Simulation summary

compound & space group & theory & average distance d_avg from H to the 3 nearest atoms [Å] & average distance d_avg from F to the 3 nearest atoms [Å] \\
\hline
La4Te2Se2H3F & Cm & HSE06 & 2.409 & 2.423 \\
Sc₃H₂FBr₃I₃ & Cm, No. 8 & r2SCAN+D3(BJ) & 2.142 & 2.206 \\